hafnium nitride (No. 225), sodium impurity atoms dissolved, rich limits set by the pure elements or spontaneous vacancies, ignoring other compounds / RPBE on r2SCAN geometries (remark: the same calculation in r2SCAN missed its lab check) / equilibrium activation energy of diffusion by Hf vacancies, from its most stable site (Hf-rich): 4.66 eV / equilibrium activation energy of diffusion by Hf vacancies, from its most stable site (N-rich): 3.90 eV